DFT results

formula & case & theory & remark & result \\
\hline
tetragonal P4mm PbTiO$_3$(001) ferroelectric capacitor with Cr(001) electrodes under short-circuit boundary conditions & 16 cation planes thick, ending in TiO2 below and PbO above, bcc Cr strained to fit the film, abrupt single-domain model, polarized away from the top interface, planes counted from the interface that the polarization points away from & r2SCAN+rVV10 & not checked against measurements & mean cation Bader charge in cation plane 7 1.42 e; mean cation Bader charge in cation plane 8 2.28 e; mean cation Bader charge in cation plane 9 1.43 e; mean cation Bader charge in cation plane 10 2.28 e; mean cation Bader charge in cation plane 11 1.43 e; mean cation Bader charge in cation plane 12 2.28 e \\
short-circuited capacitor of tetragonal P4mm BaTiO$_3$ (001) between a SrO-terminated SrRuO$_3$(001) bottom electrode and a Pd(001) top electrode & 17 cation layers ending in TiO$_2$, cubic perovskite SrRuO$_3$ and fcc Pd coherently strained to the film, ideal abrupt interfaces, single-domain, P ↓, layers numbered downward from the top & r2SCAN+rVV10 & not checked against measurements & mean cation Bader charge in cation plane 7 2.29 e; mean cation Bader charge in cation plane 8 1.56 e; mean cation Bader charge in cation plane 9 2.29 e; mean cation Bader charge in cation plane 10 1.56 e; mean cation Bader charge in cation plane 11 2.29 e; mean cation Bader charge in cation plane 12 1.56 e \\
(0001)-oriented wurtzite Ga$_{0.67}$Sc$_{0.33}$N between short-circuited nickel-terminated NiAl(001) electrodes & 8 cation monolayers (ML), ordered zigzag-chain arrangement of the rarer cation, CsCl-type NiAl lattice-matched to the film by strain, ideal abrupt interfaces, one domain, counting starts at the interface at the tail of P & r2SCAN+rVV10 & not checked against measurements & mean cation Bader charge in cation plane 7 1.69 e; mean cation Bader charge in cation plane 8 1.43 e \\
w-AlN(0001) parallel-plate capacitor (WSi$_2$(110) plates, shorted, V = 0) & 8 cation planes thick, tetragonal WSi2 strained to fit the film, abrupt single-domain model, polarized from bottom to top, with one N moved from the film's outermost layer into the electrode at the top interface, one per 75 Å², neutral cell, planes counted from the interface that the polarization points away from & r2SCAN+rVV10 & not checked against measurements; an electrode reconstructed & mean cation Bader charge in cation plane 7 2.32 e; mean cation Bader charge in cation plane 8 2.11 e \\
a shorted capacitor of polar (Pca21) Hf0.5Zr0.5O2 (001) between Ti-ended TiN(111) electrodes & 8 cation planes thick, ordered alloy, rock-salt TiN strained to fit the film, abrupt single-domain model, polarization counted from cubic fluorite, with 1/2 O removed and 1/2 F added for each outermost cation at its top interface, polarized away from the top interface, planes counted from the interface that the polarization points away from & r2SCAN+rVV10 & not checked against measurements; the film became distorted at an interface & mean cation Bader charge in cation plane 7 2.54 e; mean cation Bader charge in cation plane 8 1.96 e \\
Pca2_1-phase Hf$_{0.5}$Zr$_{0.5}$O$_2$(001) slab between two ZrN(001) contacts held at the same potential & 8 cation planes thick, ordered alloy, rock-salt ZrN strained to fit the film, abrupt single-domain model, polarization counted from cubic fluorite, polarized from bottom to top, with one O moved from the film's outermost layer into the electrode at the bottom interface, one per 53 Å², neutral cell, planes counted from the interface that the polarization points away from & r2SCAN+rVV10 & not checked against measurements; the defect may be spread over several sites & mean cation Bader charge in cation plane 7 2.65 e; mean cation Bader charge in cation plane 8 2.38 e \\
a shorted capacitor of polar (Pca21) Hf0.5Zr0.5O2 (001) on Ti-ended TiN(111) and under Al(111) & 8 cation planes thick, ordered alloy, rock-salt TiN and fcc Al strained to fit the film, abrupt single-domain model, polarization counted from cubic fluorite, polarized away from the top interface, planes counted from the interface that the polarization points away from & r2SCAN+rVV10 & not checked against measurements; the top electrode is strained by up to 6.9%; an electrode reconstructed; the film became distorted at an interface & mean cation Bader charge in cation plane 7 2.54 e; mean cation Bader charge in cation plane 8 1.97 e \\
W(111)/w-Al$_{0.86}$B$_{0.14}$N(0001)/W(111) capacitor in short circuit & 8 cation planes thick, ordered alloy with zigzag chains of the rarer cation, bcc W strained to fit the film, abrupt single-domain model, planes counted from the interface that the polarization points away from & r2SCAN+rVV10 & not checked against measurements & mean cation Bader charge in cation plane 7 2.36 e; mean cation Bader charge in cation plane 8 2.11 e \\
Pt(111)/w-Al$_{0.67}$Sc$_{0.33}$N(0001)/Pt(111) capacitor in short circuit & 8 cation planes thick, ordered alloy with zigzag chains of the rarer cation, fcc Pt strained to fit the film, abrupt single-domain model, polarized from bottom to top, with one added H atom in the top electrode, one per 55 Å², neutral cell, planes counted from the interface that the polarization points away from & r2SCAN+rVV10 & not checked against measurements & mean cation Bader charge in cation plane 7 2.23 e; mean cation Bader charge in cation plane 8 2.19 e \\
short-circuited TaN(111)/Pca2_1-Hf$_{0.5}$Zr$_{0.5}$O$_2$(001)/TaN(111) heterostructure with each electrode terminated by its Ta plane & 8 cation planes thick, ordered alloy, rock-salt TaN strained to fit the film, abrupt single-domain model, polarization counted from cubic fluorite, with 1/2 F added for each outermost cation at its top interface, polarized toward the top interface, planes counted from the interface that the polarization points away from & r2SCAN+rVV10 & not checked against measurements; an electrode reconstructed & mean cation Bader charge in cation plane 7 2.65 e; mean cation Bader charge in cation plane 8 2.27 e \\
MFM capacitor at V = 0 (film: Pca21 Hf$_{0.5}$Zr$_{0.5}$O$_2$ (001), both electrodes: W (110)) & 8 cation planes thick, ordered alloy, bcc W strained to fit the film, abrupt single-domain model, polarization counted from cubic fluorite, polarized from bottom to top, one added H atom between cation planes 5 and 6 from the bottom, one per 79 Å², neutral cell, planes counted from the interface the polarization points away from & r2SCAN+rVV10 & not checked against measurements & mean cation Bader charge in cation plane 7 2.66 e; mean cation Bader charge in cation plane 8 2.25 e \\
MFM capacitor at V = 0 (film: Pca21 Hf$_{0.5}$Zr$_{0.5}$O$_2$ (001), both electrodes: Mo (110)) & 8 cation planes thick, ordered alloy, bcc Mo strained to fit the film, abrupt single-domain model, polarization counted from cubic fluorite, with Hf in place of all the outermost cations at its top interface, polarized away from the top interface, planes counted from the interface that the polarization points away from & r2SCAN+rVV10 & not checked against measurements & mean cation Bader charge in cation plane 7 2.66 e; mean cation Bader charge in cation plane 8 2.27 e \\